crystal	method	remark	Cahill-Pohl minimum thermal conductivity at 300 K [W/(m K)]	Cahill-Pohl minimum thermal conductivity at high temperature [W/(m K)]	longitudinal speed of sound [km/s]	transverse speed of sound [km/s]
amorphous Ta58Ga42 oxide	r²SCAN+rVV10	a learned potential made the glass	0.81	0.88	4.25	2.34
amorphous Si53La30Hf17 oxide	r²SCAN+rVV10	a learned potential made the glass	0.84	0.92	4.64	2.52